Q: What does GGA-PBEsol give for Rb2ThF6 [P-62m] (on the lattice of K2ThF6)?
A: The shear modulus (Hill average) is 24.46 GPa, the Young's modulus (Hill average) is 65.82 GPa, the elastic constant C11 is 98.12 GPa, the elastic constant C12 is 62.21 GPa and the elastic constant C13 is 42.53 GPa.

Q: What does GFN1-xTB (tight binding) give for TiN [F-43m]?
A: The shear modulus (Hill average) is 48.97 GPa, the Young's modulus (Hill average) is 136.6 GPa and the energy relative to the rocksalt structure is 92.53 meV/atom.
In experiments on TiN (Fm-3m), the shear modulus is 173 GPa (Brillouin scattering) and the Young's modulus is 450 GPa (298 K).

Q: What does PET-OMat-S (machine-learned potential) give for CdNiSeTe [Cm]?
A: The shear modulus (Hill average) is 7.98 GPa, the Young's modulus (Hill average) is 22.75 GPa, the highest zone-centre vibration of the computed cell is 228.4 cm⁻¹, the Poisson's ratio (Hill average) is 0.426, the longitudinal speed of sound in a polycrystal is 3.225 km/s and the transverse speed of sound in a polycrystal is 1.159 km/s.

Q: What does MACE-MPA-0 (machine-learned potential) give for Nb2Pt3Co3 [P-4m2]?
A: The shear modulus (Hill average) is 114.0 GPa, the Young's modulus (Hill average) is 297.9 GPa, the elastic constant C11 is 365.7 GPa, the elastic constant C12 is 209.8 GPa, the elastic constant C13 is 193.3 GPa and the elastic constant C33 is 388.3 GPa.

Task: estimate the GGA-PBE result for ordered GaP0.5As0.5 [P3m1].
Answer: shear modulus (Hill average) 44.83 GPa, Young's modulus (Hill average) 110.3 GPa, elastic constant C11 134.3 GPa, elastic constant C12 42.14 GPa and elastic constant C13 26.75 GPa

Q: What does PET-MAD-S 1.6 (machine-learned potential) give for PtCuAl4 [P4/mmm]?
A: The shear modulus (Hill average) is 52.01 GPa, the Young's modulus (Hill average) is 136.4 GPa, the elastic constant C11 is 224.0 GPa, the elastic constant C12 is 41.63 GPa, the elastic constant C13 is 89.54 GPa and the elastic constant C33 is 196.6 GPa.

Task: estimate the GFN1-xTB (tight binding) result for ordered NiGe0.25Si0.75 [Pm] (remark: doubtful: it relaxed to a cell whose proportions differ from the given one's by over 8%).
Answer: shear modulus (Hill average) 23.99 GPa and Young's modulus (Hill average) 66.10 GPa

Q: What does GGA-PBEsol give for Sc2O2Se [I4/mmm]?
A: The shear modulus (Hill average) is 36.97 GPa, the Young's modulus (Hill average) is 99.33 GPa, the elastic constant C11 is 240.1 GPa, the elastic constant C12 is 63.96 GPa and the elastic constant C13 is 42.96 GPa.